compound	space group	case	theory	substitution energy [eV]
Ti2MoAlC2	P63mc	Ga substituting for Al, 1 in 8	DFT (PBEsol)	-0.08